We ran r²SCAN on Ba3TaO6 [C2/m, No. 12] and found that its DOS at the Fermi level is 0.47 per eV per atom.